the reaction Ir(C2H4)2(acac)* → Ir(C2H4)(acac)* + C2H4* on Ir(211) precovered with 2.2 B per nm² (1.82 nm² cell, acac: acetylacetonate) was studied in r2SCAN+rVV10//rev-vdW-DF2 (remark: the same calculation in rev-vdW-DF2 missed its lab check on clean surfaces' barriers; DFT didn't follow the whole path; the clean surface's value is doubtful), where its energy of the transition state less that on the clean surface, both relative to the gas equals 0.18 eV.
Within rev-vdW-DF2, the reaction Ru(Me-amd)2(CO)2* → Ru(CH3NC(CH3)NCH2)(Me-amd)(CO)2* + H* on Ru(10-15) precovered with 5.9 CO per nm² (1.69 nm² cell, Me-amd: N,N'-dimethylacetamidinate) (remark: this method missed its lab check on clean surfaces' barriers; it binds differently on the clean surface) is found to have an energy of the transition state less that on the clean surface, both relative to the gas of 0.57 eV.